Simulation summary

Formula & Case & Method & Remark & ⟨d⟩ of the stretching bonds [Å] \\
\hline
hydroxylated α-cristobalite SiO₂(101) (single silanols, 4.9 OH/nm²) & band of the Mo-O stretch of O bonded to Mo and Si (mixed with the Si-O stretch of O bonded to Mo and Si; one mode per cell) at the reacting site after the step O-MoCl4* + H2O → O-MoCl3(OH)* + HCl (earlier: MoCl5 binds at O-H and loses Cl as HCl), supercell cross-section 1.6 nm² & rev-vdW-DF2 & the product may have lower forms & 1.816 \\
amorphous Si3N4 with 4.3 F and 4.3 NH per nm² & band of the antisymmetric Si-N stretch of NH bonded to two Si (mixed with the bend of NH bonded to two Si; one mode per cell), supercell cross-section 1.2 nm² & DFT (PBEsol) & one small patch, and a learned potential made the glass & 1.693 \\
Si(100)-(2×1), with one H on each dimer atom & band of the antisymmetric Si-Cl stretch of Cl bonded to Si (one mode per cell) at the reacting site after the step Si-H* + Si(nPr)Cl3 → Si-Si(nPr)Cl2* + HCl, 1.2 nm² cell & DFT (PBEsol) & the product may have lower forms & 2.075 \\